Computed values

zinc-blende manganese mononitride, +1% isotropic strain within the (110) plane
functional: PBEsol
remark: doubtful
N(E) within ~0.2 eV of E_F: 0.607 states/eV per atom